Simulation summary

Calculations on PrMg5Pt4 in Amm2 with DFT-r2SCAN yield a density of 8.92 g/cm^3, an energy relative to competing phases of 132 meV per atom and an electronic DOS g(E$_F$) of 0.39 per eV per atom.

Experiment gives F6K2Ti (P-3m1) a density of 3.012 g/cm³ (trigonal, 288 K). Calculations on F$_6$K$_2$Ti in P$\bar{3}$m1 with r2SCAN+U yield a density of 3.07 g/cm^3 and an energy relative to competing phases of -70 meV per atom.

Calculations on Ba4Ta2WMoO12 in I41/amd with DFT-r2SCAN yield a density of 8.37 g/cm^3 and a cohesive energy of the solid of 6.53 eV per atom.

With DFT-r2SCAN, we obtain for CsCo2Te2 in Cmmm a density of 6.02 g/cm^3, an energy relative to competing phases of 93 meV per atom and a cohesive energy of the solid of 3.33 eV per atom.

With DFT-r2SCAN, we obtain for Gd$_2$Ni$_{15}$Re$_2$ in R$\bar{3}$m a density of 10.79 g/cm^3, an energy relative to competing phases of 49 meV per atom, a cohesive energy of the solid of 5.03 eV per atom and an electronic DOS g(E$_F$) of 1.00 per eV per atom.

With r2SCAN+rVV10, we obtain for Br$_6$GeRb$_2$ in P6$_3$mc a density of 4.28 g/cm^3, an energy relative to competing phases of 19 meV per atom and a cohesive energy of the solid of 2.86 eV per atom.

Calculations on CsEuO$_3$Zn in Cmcm with DFT-r2SCAN yield a density of 5.87 g/cm^3, an energy relative to competing phases of 17 meV per atom and a cohesive energy of the solid of 4.31 eV per atom.

Calculations on HLaS in P6$_3$/mmc with r2SCAN+rVV10 yield a density of 5.31 g/cm^3, an energy relative to competing phases of -107 meV per atom and a cohesive energy of the solid of 5.09 eV per atom.

With DFT-r2SCAN, we obtain for CaCuFO in P4/nmm a density of 4.82 g/cm^3, an energy relative to competing phases of 360 meV per atom and a cohesive energy of the solid of 4.66 eV per atom.

Calculations on Heusler Co$_2$MnSi with DFT-PBE yield a density of 7.49 g/cm^3, an energy relative to competing phases of -64 meV per atom, a cohesive energy of the solid of 5.06 eV per atom and an electronic DOS g(E$_F$) of 0.32 per eV per atom.

When GaLiSe2 (Pna21) is measured, the density is 4.24 g/cm³ (single crystal, calculated from X-ray cell). With rev-vdW-DF2, we obtain for GaLiSe$_2$ in Pmc2$_1$ a density of 4.15 g/cm^3 and an energy relative to competing phases of 13 meV per atom.

With DFT-r2SCAN, we obtain for Al$_2$As$_8$Be$_9$ in P$\bar{4}$ a density of 3.91 g/cm^3 and a cohesive energy of the solid of 3.62 eV per atom.